Calculated properties

| Formula | Symmetry | Theory | Result |
|---|---|---|---|
| H6 Ru1 Sr1 Zn1 | No. 160 | PBEsol+DMFT | highest long-lived on-site d-electron moment in the paramagnetic (PM) phase 0.051 μB; maximum short-time (τ = 0) d-shell moment 1.229 μB |
| F6 Fe1 Sn1 | No. 148 | PET-OMat-S (machine-learned potential) | frequency of the lowest Γ-point optical mode (negative values denote imaginary frequencies) 79.65 cm^-1 |